Ca-Ir-Sn compound CaIrSn$_{2}$ (space group Cmcm), (001) surface, top layer Sn, then CaIr by r²SCAN -> specific surface energy 0.9 J m-2
monoclinic Nb6C5 (space group C2/m), (10-1) surface, ending in Nb over Nb4C5 by r²SCAN -> specific surface energy 2.0 J m-2
TaVO4 (space group P21/c), (11-1) surface, ending in O over TaVO2 by r²SCAN+U -> specific surface energy 1.1 J m-2
Ca-Ni compound CaNi$_{5}$ (space group P6/mmm), (10$\bar{1}$1) surface, top layer half a layer of Ni, then Ni and CaNi$_{2}$ by r²SCAN -> specific surface energy 2.0 J m-2
Sr(N3)2 (space group Fddd), (001) surface, ending in half a plane of N over Sr by r²SCAN -> specific surface energy 0.4 J m-2
Sr-Al compound Sr$_{5}$Al$_{9}$ (space group R$\bar{3}$m), (01$\bar{1}$2) surface, top layer Sr, then Al and Sr by r²SCAN -> specific surface energy 0.8 J m-2
SnB2S4 (space group P21/c), (100) surface, ending in S over Sn by r²SCAN -> specific surface energy 0.2 J m-2
magnesium indium fluoride (MgIn$_{2}$F$_{4}$) (space group C2/c), (010) surface, top layer 2 In, then 2 F and MgF$_{2}$ by r²SCAN -> specific surface energy 0.2 J m-2
Na(H$_{3}$PO$_{4}$)(HSO$_{4}$) (space group P2$_{1}$), (10$\bar{1}$) surface, top layer NaHO, then O by r²SCAN+rVV10 -> specific surface energy 0.3 J m-2
Nb4VS8 (space group P63/mmc), (0001) surface, ending in half a plane of V over 4 S by r²SCAN -> specific surface energy 0.7 J m-2
Ni-Ir compound Ni$_{4}$Ir$_{3}$ (space group I4/mmm), (103) surface, top layer half a layer of Ir, then Ir and Ni by r²SCAN -> specific surface energy 2.6 J m-2
Co2P (space group Pnma), (101) surface, ending in CoP over Co by r²SCAN -> specific surface energy 1.9 J m-2